Formula  Space group  Case  Theory  out-of-plane strain normal to (0001) [%]
rhombohedral MgGeN₂  R-3m, rhombohedral  biaxial ε_∥ = -1.5%, (0001) plane  DFT (PBEsol)  0.375
trigonal ordered Sc₀.₅Ga₀.₅N  P3m1, trigonal  biaxial ε_∥ = +1.5%, (0001) plane  DFT (PBEsol)  -2.018
wurtzite ZnO  P63mc  -0.8% biaxial strain in the (0001) plane  DFT (PBEsol)  0.820
hexagonal La₂O₃  P-3m1, trigonal  biaxial ε_∥ = +2.4%, (0001) plane  DFT (PBEsol)  -3.147
AlB2-type TiB₂  -  biaxial ε_∥ = -3%, (0001) plane  DFT (PBEsol)  1.446
hexagonal Na3Sb  P63/mmc  +1% biaxial strain in the (0001) plane  r2SCAN meta-GGA  -0.121
rhombohedral Y₂C  R-3m, rhombohedral  biaxial ε_∥ = +4.5%, (0001) plane  DFT (PBEsol)  -1.989
Lu  P63/mmc  +3% biaxial strain in the (0001) plane  DFT (PBEsol)  -1.346
O3-ScNaO₂  -  biaxial ε_∥ = +1%, (0001) plane  DFT (PBEsol)  -0.460
rhombohedral AlBN₂  R3m, rhombohedral  biaxial ε_∥ = -1.6%, (0001) plane  DFT (PBEsol)  0.480
hexagonal close-packed Re  -  biaxial ε_∥ = -2.4%, (0001) plane  DFT (PBEsol)  1.563
H-phase AlTi₂N  -  biaxial ε_∥ = +0.5%, (0001) plane  DFT (PBEsol)  -0.311